Experimentally, unstrained SnS (orthorhombic, Pnma) has a smallest direct gap of 1.3 eV. Within HSEsol, β-tin monosulfide (Cmcm) (-1.6% uniaxial strain along [010]) is found to have a calculated direct gap Eg,dir of 0.967 eV and a median ħω of optical transitions of 2.931 eV. Mg2Cu (P-3m1) was studied in LDA, where its density of electronic states g(E) within roughly 0.2 eV on either side of the Fermi level equals 0.334 states/eV per atom. Within r2SCAN, YFeIn (C2/m) (at 4 GPa) is found to have a calculated E_gap of 0.00 eV. Sc₃RuIr₂Al₃ (P-62m) (-3.6% uniaxial strain along [0001]) was studied in LDA, where its density of electronic states g(E) within roughly 0.2 eV on either side of the Fermi level equals 0.760 states/eV per atom, its E(ε) − E(0) equals 8.791 meV atom⁻¹ and its longitudinal stress in uniaxial tension (+) or compression (−) equals -5.130 GPa.